First-principles data

Formula & Space group & Theory & Calculated band gap [eV] \\
\hline
monoclinic Ga(NH$_{3}$)$_{3}$F$_{3}$ & #14 & HSE & 7.0 \\